First-principles data

crystal; symmetry; case; theory; remark; formation energy from the elements [eV per atom]
monoclinic Pt₃TiTeSe₇; Cm; 2D slab, 1L; MACE-MPA-0 (machine-learned potential); doubtful: it includes the strain energy of another functional's geometry; -0.47